With PBE+D3(BJ), we obtain for Cu<sub>2</sub>CdSnO<sub>4</sub> (#164) a formation energy per atom of -0.70 eV atom⁻¹.